Calculations on the etch step (*O)2SiF2 + H2O(g) → (*O)SiF2(OH) + *OH (H2O breaking the Si-O back bond; once the site has reacted with 1 HF) on OH-covered amorphous SiO2 (4.1 nm⁻²) (at a site where one Si atom starts bonded to F at 1.57, F at 1.57, O at 1.61, O at 1.61 Å, 1.45 nm² cell) with RPBE//r2SCAN+rVV10 (remark: r2SCAN+rVV10 missed its lab check on barriers; a higher saddle may lie on the way; one patch of a glass that a learned potential made; one site of one small amorphous model; the surface is metastable, as it has a lower form) yield an E(TS) − E(adsorbed state) of 1.71 eV, a transition state energy with respect to the separated reactants of 1.30 eV and a transition-state energy relative to the final state, ETS − EFS of 1.43 eV.

Calculations on the reaction NH3(g) → NH2* + H* (dissociative adsorption) at the two atoms of one dimer (bare Si and bare Si) on clean Si(001)-(2×1) surface (2.36 nm² cell) with HSE06-D3(BJ)//r2SCAN+rVV10 (remark: r2SCAN+rVV10 missed its lab check on barriers) yield a barrier height referenced to the adsorbed state of 1.12 eV, an ETS relative to separated reactants of -0.53 eV and a reverse barrier height Eb,rev of 1.72 eV.